Computed values

At the r2SCAN+rVV10 level, an N atom (in NH2; bonded to 2 H, and to 3 Ti of the surface) of the adsorbed product of the step NH3 → NH2* + H* (NH3 dissociates at a bond to H) on clean Ti(0001) (coverage 0.84 per nm²) (remark: the product may have lower forms) shows a smallest bond length d(N–H) of 1.02 Å, a distance from N to its farthest bonded H neighbor of 1.03 Å, a shortest N(adsorbate)–Ti(surface) bond length of 2.17 Å, a maximum bond length r_max(N–Ti_surf) of 2.24 Å and a height along the surface normal, measured from the adsorbate-free slab's topmost heavy atom of 1.5 Å.